Simulation summary

Calculations on cubic Bi12SnO20 (space group I23) with HSE06 yield an atomic volume of 16.5 Å³ per atom.